Simulation summary

TlReF6 (R-3m) | r²SCAN | average electron effective mass 10.00 m0
Sr2AgZnF8 (P-1) | r²SCAN | average electron effective mass 22.00 m0
AgP4N7 (Pmn21) | r²SCAN | average electron effective mass 1.30 m0
OsBr6Cl2 (P21/c) | r2SCAN+rVV10 | average electron effective mass 2.20 m0